DFT results

r2SCAN+rVV10 predicts that monoclinic BiCa$_{2}$InSb [P2$_{1}$/m] has a formation energy of -0.84 eV per atom.